rock-salt NdSb, positive charge carriers (holes) | HSE06 | maximum PF/τ at 300 K: 0.53 ×10¹⁰ W/(m K² s) | maximum PF/τ at 600 K: 2.3 ×10¹⁰ W/(m K² s) | maximum PF/τ at 900 K: 5.5 ×10¹⁰ W/(m K² s)
trigonal BaAgRhF6 (space group P312), negative charge carriers (e⁻) | HSE06 + SOC | maximum PF/τ at 300 K: 13 ×10¹⁰ W/(m K² s) | maximum PF/τ at 600 K: 13 ×10¹⁰ W/(m K² s) | maximum PF/τ at 900 K: 10 ×10¹⁰ W/(m K² s)